r2SCAN+rVV10//rev-vdW-DF2 gives the reaction MoH2Cp2* → MoHCp2* + H* on Mo(110) precovered with 11.4 H per nm² (slab area 1.75 × 10⁻¹⁴ cm² per cell) (remark: the same calculation in rev-vdW-DF2 missed its lab check on clean surfaces' barriers) an energy of the transition state relative to the gas-phase reactant of -3.79 eV and an energy of the transition state less that on the clean surface, both relative to the gas of 1.09 eV.

RPBE//rev-vdW-DF2 predicts that HCHO* → HCO* + H* on Ru(0001) at a TMM precoverage of 2.9 nm⁻² (1.02 nm² cell, tmm: trimethylenemethane) (remark: any barrier to entering the layer is left out) has an energy of the transition state relative to the gas-phase reactant of 0.41 eV.

rev-vdW-DF2 gives the formation of SiH2N(CH3)2* and H* from SiH3N(CH3)2* on the Co/Si-terminated CoSi(100) slab with Co preadsorbed at an areal density of 20.5 nm⁻² (slab area 1.17 × 10⁻¹⁴ cm² per cell) (remark: this method missed its lab check on clean surfaces' barriers; a reactant or product has no intact minimum) an energy of the transition state relative to the gas-phase reactant of -2.07 eV and an energy of the transition state less that on the clean surface, both relative to the gas of -0.09 eV.

optB88-vdW//rev-vdW-DF2 gives CH3OH* dissociation to CH3O* + H* on CH2CHCH2/Ir(211) with 1.8 CH2CHCH2 species/nm² (slab area 1.09 × 10⁻¹⁴ cm² per cell) (remark: the same calculation in rev-vdW-DF2 missed its lab check on clean surfaces' barriers; any barrier to entering the layer is left out) an energy of the transition state relative to the gas-phase reactant of -0.34 eV.